Simulation summary

β-silicon nitride (space group P6$_{3}$/m), Ir-for-Si substitution, charge 0, spin 1/2, about Cs symmetry, nucleus: Ir with 5 N at 1.86 to 2.49 Å, part of the defect and with the most spin
functional: HSE06
remark: transition-metal guests' couplings missed their lab check; much of the isotropic part may be the PAW potential's error; the PAW potential made test molecules' isotropic parts too large; the orbital term is left out, and may be large; the isotropic part lacks core polarization; in a test radical the isotropic part was over 25% off the all-electron value
principal ¹⁹³Ir hyperfine coupling constant (smallest in magnitude): -7.47 MHz
intermediate-magnitude principal component of the Ir-193 HFC tensor: -52.1 MHz
largest-magnitude principal value of the ¹⁹³Ir hyperfine tensor: -88.9 MHz